r²SCAN shifted to the HSE06 gap predicts that monoclinic AsFNi (P21, no. 4) has a calculated absorption onset relative to the band gap of 0.40 eV, a photon energy at which the direct absorption coefficient reaches 10 μm⁻¹ of 1.26 eV, an α at 589 nm (direct transitions only) of 68 per μm and an ideal PCE at 0.5 μm absorber thickness (direct transitions only) of 16.5 %.
r²SCAN shifted to the HSE06 gap predicts that orthorhombic GeMn4S8 (F222, no. 22) has a calculated absorption onset relative to the band gap of 0.10 eV, a photon energy at which the direct absorption coefficient reaches 10 μm⁻¹ of 1.49 eV, an α at 589 nm (direct transitions only) of 12 per μm and an ideal PCE at 0.5 μm absorber thickness (direct transitions only) of 28.9 %.
r²SCAN+rVV10 shifted to the HSE06 gap predicts that orthorhombic InLaPo2 (Amm2, no. 38) has a calculated absorption onset relative to the band gap of 0.08 eV, a photon energy at which the direct absorption coefficient reaches 10 μm⁻¹ of 1.07 eV, an α at 589 nm (direct transitions only) of 46 per μm and an ideal PCE at 0.5 μm absorber thickness (direct transitions only) of 7.4 %.
r²SCAN+U shifted to the HSE06 gap predicts that trigonal O6Ta2V (P-31m, no. 162) has a calculated absorption onset relative to the band gap of 0.00 eV, a photon energy at which the direct absorption coefficient reaches 10 μm⁻¹ of 2.51 eV, an α at 589 nm (direct transitions only) of 0.00 per μm and an ideal PCE at 0.5 μm absorber thickness (direct transitions only) of 13.2 %.
r²SCAN+rVV10 shifted to the HSE06 gap gives Cd2Sn2SbP3 (C2) a calculated absorption onset relative to the band gap of 0.12 eV, a photon energy at which the direct absorption coefficient reaches 10 μm⁻¹ of 1.97 eV, an α at 589 nm (direct transitions only) of 18 per μm and an ideal PCE at 0.5 μm absorber thickness (direct transitions only) of 24.0 %.
r²SCAN+rVV10 shifted to the HSE06 gap predicts that C10H5FN2 (P-1) has a calculated absorption onset relative to the band gap of 0.08 eV, a photon energy at which the direct absorption coefficient reaches 10 μm⁻¹ of 3.19 eV, an α at 589 nm (direct transitions only) of 0.00 per μm and an ideal PCE at 0.5 μm absorber thickness (direct transitions only) of 3.0 %.
r²SCAN+rVV10 shifted to the HSE06 gap gives tetragonal KMgNaTe2 (I-4m2, no. 119) a calculated absorption onset relative to the band gap of 0.23 eV, a photon energy at which the direct absorption coefficient reaches 10 μm⁻¹ of 3.64 eV, an α at 589 nm (direct transitions only) of 0.00 per μm and an ideal PCE at 0.5 μm absorber thickness (direct transitions only) of 7.1 %.
r²SCAN shifted to the HSE06 gap predicts that orthorhombic CaGeNa2 (Pmmn, no. 59) has a calculated absorption onset relative to the band gap of 0.35 eV, a photon energy at which the direct absorption coefficient reaches 10 μm⁻¹ of 1.11 eV, an α at 589 nm (direct transitions only) of 57 per μm and an ideal PCE at 0.5 μm absorber thickness (direct transitions only) of 0.4 %.
r²SCAN shifted to the HSE06 gap+SOC gives orthorhombic Bi2SSe2 (Pnma, no. 62) a calculated absorption onset relative to the band gap of 0.09 eV, a photon energy at which the direct absorption coefficient reaches 10 μm⁻¹ of 1.55 eV, an α at 589 nm (direct transitions only) of 37 per μm and an ideal PCE at 0.5 μm absorber thickness (direct transitions only) of 28.7 %.
r²SCAN+rVV10 shifted to the HSE06 gap predicts that rhombohedral Cl2Y (R3m, no. 160) has a calculated absorption onset relative to the band gap of 1.05 eV, a photon energy at which the direct absorption coefficient reaches 10 μm⁻¹ of 2.23 eV, an α at 589 nm (direct transitions only) of 5.9 per μm and an ideal PCE at 0.5 μm absorber thickness (direct transitions only) of 7.8 %.
r²SCAN shifted to the HSE06 gap predicts that Sc6IrO12 (R-3) has a calculated absorption onset relative to the band gap of 0.10 eV, a photon energy at which the direct absorption coefficient reaches 10 μm⁻¹ of 2.45 eV, an α at 589 nm (direct transitions only) of 0.00 per μm and an ideal PCE at 0.5 μm absorber thickness (direct transitions only) of 16.9 %.
r²SCAN+rVV10 shifted to the HSE06 gap predicts that trigonal ordered RbYTe1.5Se0.5 (P3m1, no. 156) has a calculated absorption onset relative to the band gap of 0.97 eV, a photon energy at which the direct absorption coefficient reaches 10 μm⁻¹ of 2.97 eV, an α at 589 nm (direct transitions only) of 0.00 per μm and an ideal PCE at 0.5 μm absorber thickness (direct transitions only) of 3.7 %.